Simulation summary

[r2SCAN] Zr6CoSe2 in P31m, neutral Co-on-Zr antisite (14-fold site), 27-atom cell (remark: doubtful): maximum displacement of a host atom from its unrelaxed position = 0.117 Å
[r2SCAN] Sn4PbS5 in I4, neutral sulfur-on-tin antisite, periodic cell with 30 atoms (remark: doubtful: the cells may differ in a second way, such as a distortion that only some of them made, so their differences needn't come from the stated change): maximum displacement of a host atom from its unrelaxed position = 0.836 Å
[r2SCAN] Ga6Hf10C in P-31m, neutral gallium self-interstitial, periodic cell with 34 atoms: maximum displacement of a host atom from its unrelaxed position = 2.800 Å
[r2SCAN] Nb4WCr3N4 in Amm2, neutral Cr vacancy (14-fold site), 24-atom cell: maximum displacement of a host atom from its unrelaxed position = 0.079 Å
[r2SCAN] CuY3SiSe7 in P6_3, neutral selenium self-interstitial, periodic cell with 24 atoms: maximum displacement of a host atom from its unrelaxed position = 0.739 Å
[r2SCAN] Ti2NaO4 in Fd-3m, neutral nitrogen interstitial, periodic cell with 28 atoms: maximum displacement of a host atom from its unrelaxed position = 1.131 Å
[HSE06] VAlO4 in Pnc2, neutral oxygen monovacancy (next to 1 Al and 1 V), periodic cell with 24 atoms: maximum displacement of a host atom from its unrelaxed position = 0.328 Å
[r2SCAN] Cu3MoTe4 in P-43m, neutral copper self-interstitial, periodic cell with 32 atoms: maximum displacement of a host atom from its unrelaxed position = 0.082 Å
[r2SCAN] Cu2AgI4 in P-42m, neutral iodine self-interstitial, periodic cell with 28 atoms: maximum displacement of a host atom from its unrelaxed position = 1.890 Å
[r2SCAN] Al2Ga3Sr3 in P2_1/m, neutral gallium monovacancy (9-fold site), periodic cell with 32 atoms: maximum displacement of a host atom from its unrelaxed position = 0.234 Å
[r2SCAN] Y8GeAs3Te3 in R-3m, neutral nitrogen interstitial, periodic cell with 30 atoms: maximum displacement of a host atom from its unrelaxed position = 0.412 Å
[r2SCAN] Al2Mg3Si3O12 garnet, neutral oxygen monovacancy, periodic cell with 80 atoms: maximum displacement of a host atom from its unrelaxed position = 0.219 Å
[r2SCAN] CsCuF3 in I4/mcm, neutral H interstitial, 30-atom cell: maximum displacement of a host atom from its unrelaxed position = 0.667 Å
[r2SCAN] Zr5Sb3 in P6_3/mcm, neutral zirconium self-interstitial, periodic cell with 32 atoms: maximum displacement of a host atom from its unrelaxed position = 0.480 Å
[r2SCAN] Al4In2P5Sb in Cm, neutral hydrogen interstitial, periodic cell with 36 atoms: maximum displacement of a host atom from its unrelaxed position = 0.470 Å
[r2SCAN] Sn4Ru4Sr3 in I-42m, neutral strontium self-interstitial, periodic cell with 33 atoms: maximum displacement of a host atom from its unrelaxed position = 1.394 Å
[HSE06] TiLa2MgO6 in C2/m, neutral oxygen monovacancy (5-fold site), periodic cell with 30 atoms: maximum displacement of a host atom from its unrelaxed position = 0.055 Å
[r2SCAN] HCrO2 in Cc, neutral hydrogen self-interstitial, periodic cell with 32 atoms: maximum displacement of a host atom from its unrelaxed position = 0.475 Å
[r2SCAN] TaLa2KO6 in C2/m, neutral oxygen monovacancy (site 4 of 4), periodic cell with 40 atoms: maximum displacement of a host atom from its unrelaxed position = 0.141 Å
[r2SCAN] GaBPSb in Cm, neutral boron monovacancy (site 3 of 3), periodic cell with 24 atoms: maximum displacement of a host atom from its unrelaxed position = 0.317 Å
[r2SCAN] Al3NiPt2 in R3m, neutral aluminum self-interstitial, periodic cell with 24 atoms: maximum displacement of a host atom from its unrelaxed position = 2.341 Å
[r2SCAN] ZnMnLa2N in P4/mmm, neutral lanthanum monovacancy, periodic cell with 30 atoms: maximum displacement of a host atom from its unrelaxed position = 0.126 Å
[r2SCAN] AuKRbSb in Ama2, neutral hydrogen interstitial, periodic cell with 32 atoms: maximum displacement of a host atom from its unrelaxed position = 0.268 Å
[r2SCAN] Al6Cu2IrRu3 in P4/mmm, neutral oxygen interstitial, periodic cell with 48 atoms: maximum displacement of a host atom from its unrelaxed position = 0.286 Å